DFT results

DD-RSH-CAM gives C<sub>4</sub>H<sub>6</sub>Cl<sub>10</sub>Ge<sub>4</sub> (P-1) a calculated direct band gap of 7.376 eV.

SCAN gives Al<sub>3</sub>NbMo<sub>4</sub> (P4/mmm) a near-Fermi-level density of states (DOS, window half-width ≈ 0.2 eV) of 0.566 states/eV per atom.

PBEsol predicts that tetragonal triuranium silicide ((100) plane strained biaxially by +2.4%) has a near-Fermi-level density of states (DOS, window half-width ≈ 0.2 eV) of 2.270 states/eV per atom, an energy difference ΔE with respect to the unstrained lattice of 20.98 meV atom⁻¹ and a mean biaxial stress (tension positive) of 7.140 GPa.

r2SCAN+rVV10 predicts that Ti<sub>6</sub>CoGa<sub>2</sub> (P-62m) has a near-Fermi-level density of states (DOS, window half-width ≈ 0.2 eV) of 1.177 states/eV per atom.

HSE06 predicts that Na<sub>6</sub>SnS<sub>4</sub> (P6<sub>3</sub>mc) has a calculated direct band gap of 2.022 eV.

OFR2 gives Sb<sub>2</sub>CuTe<sub>4</sub> (P3m1) (same cell size and shape as Sb<sub>2</sub>AgTe<sub>4</sub>) a near-Fermi-level density of states (DOS, window half-width ≈ 0.2 eV) of 0.485 states/eV per atom.

MACE-MPA-0 (machine-learned potential) predicts that ordered Mg<sub>0.5</sub>Zn<sub>0.5</sub>Se<sub>0.25</sub>Te<sub>0.75</sub> (P-4m2) has a bulk elastic modulus of 42 GPa.

vdW-DF-C09 gives Co2Ni (Pnma) a near-Fermi-level density of states (DOS, window half-width ≈ 0.4 eV) of 1.150 states/eV per atom, a spin polarization around the Fermi energy of -61.01 % and a highest spin moment of any atom of 1.624 Bohr magnetons.

HSE06 predicts that BaSF<sub>6</sub> (C2) has a calculated direct band gap of 6.109 eV and a median optical transition energy of 12.58 eV.

SCAN predicts that ordered In<sub>0.4</sub>Al<sub>0.6</sub>As<sub>0.8</sub>P<sub>0.2</sub> (I-4m2) (remark: doubtful: it includes the strain energy of another functional's geometry) has an E<sub>form</sub> of -0.49 eV/atom.

PBEsol predicts that NpCu4Al8 (I4/mmm) (+3% biaxial strain in the (001) plane) has a (001) out-of-plane strain of -1.646 %.

LDA predicts that HfCo3 (Pm-3m) has a calculated band gap of 0.00 eV.

PBEsol predicts that LaCoPdSb2 (P4/nmm) has an average volume per atom of 20.4 Å3/atom.

HSE06 gives NaHCl<sub>2</sub> (Pnnm) (+4.5% uniaxial deformation along [010]) (remark: doubtful: two programs disagree under PBEsol) a lattice parameter c of 4.163 angstrom.

PET-OMat-S (machine-learned potential) gives Cr3Au5 (Cmmm) (remark: not the ground state) a G<sub>VRH</sub> of 36.45 GPa, an aggregate Young's modulus Y (VRH) of 99.13 GPa, a VRH Poisson's ratio of 0.360, a longitudinal wave speed c<sub>L</sub> in a polycrystal of 3.475 km s⁻¹, an aggregate shear-wave velocity V<sub>S</sub> of 1.625 km s⁻¹ and a Debye temperature from elastic wave velocities of 211.2 K.

r2SCAN0 gives Rb2SiH6 (Fm-3m) (-3% biaxial strain in the (111) plane, other dimensions held) a calculated band gap of 4.27 eV.